Formula & Space group & Case & Theory & Result \\
\hline
WReS3Se & P3m1 & - & LDA & density of states N(E) averaged over approximately EF ± 0.2 eV 0.468 states/eV per atom \\
AgZnBi & C2/m, #12 & - & WC & density of states N(E) averaged over approximately EF ± 0.2 eV 0.268 states/eV per atom \\
Ag2Cu3Al2 & C2/m, #12 & uniaxially strained by -1% along [001] & r2SCAN-L & density of states N(E) averaged over approximately EF ± 0.2 eV 0.262 states/eV per atom \\
Hf2TaS3Te3 & P3m1, #156 & - & r2SCAN+rVV10 & density of states N(E) averaged over approximately EF ± 0.2 eV 0.427 states/eV per atom; G_Hill 22.88 GPa; isotropic Young's modulus in the Voigt–Reuss–Hill (VRH) scheme 55.83 GPa; single-crystal elastic constant C11 105.2 GPa; single-crystal elastic constant C12 22.18 GPa; single-crystal elastic constant C13 10.19 GPa \\